CaAg5In (I-4m2)
functional: PBEsol
bulk modulus: 84 GPa